DFT results

Crystal  Symmetry  System  Functional  Calculated Eg^dir [eV]  measured
tetragonal CaZn4S5 (calcium zinc sulfide)  I-4m2  in the unit cell of CaZn4Se5  TASK  3.349  -
KIn2F7  Cmmm  -  LDA  3.743  -
tetragonal ordered AlP0.75As0.25  I-42m  -  WC  1.437  -
CuAu-ordered Ga0.5Al0.5As  P-4m2  -  revM06  3.353  -
rhombohedral Mg1 Pb3 Se2 Te2  R3m  in the unit cell of Pb3CdSe2Te2  B3LYP  1.496  -
orthorhombic CdSe (cadmium selenide)  Pmmn  -  r²SCAN  1.136  CdSe (α, P63mc): band gap = 1.74 eV (298 K)
rhombohedral Lu2Al2GaN5 (lutetium aluminum gallium nitride)  R-3m  -  PBE0  3.897  -
trigonal GaAl5N6 (gallium aluminum nitride)  P31m  -  HSE  5.191  -